Calculations on CuScSe2 in I-42d with r2SCAN+rVV10 yield a volume of 24 Å^3/atom.